compound & case & method & remark & E$_{t}$ − E$_{v}$ (+2/0), Al$_{0.25}$Ga$_{0.75}$N [eV] \\
\hline
an O vacancy near the interface of Al2O3 on Al0.25Ga0.75N(0001) & 1.1 Å into the amorphous Al2O3 from interface 2, the N face, (000-1), of Al0.25Ga0.75N against Al2O3 & r2SCAN & one site in one model; a nearby site is lower; a lower state of another sort isn't counted; the defect moves or rebonds away from this site; a lower structure may be missing; the same calculation in HSE06 missed its lab check & 1.08 \\